First-principles data

formula & symmetry & theory & result \\
\hline
HfSnO$_4$ (hafnium tin oxide) & P$\bar{4}$2$_1$m & HSE06 & computed smallest direct band-gap energy E$_g$,dir 4.46 eV; theoretical density 8.11 g/cc \\
In$_2$CuAsTe$_2$ & I$\bar{4}$m2 & HSE06 & computed smallest direct band-gap energy E$_g$,dir 0.60 eV; computed band gap including spin-orbit coupling 0.41 eV; theoretical density 5.78 g/cc; energy relative to competing phases 3 meV atom⁻¹ \\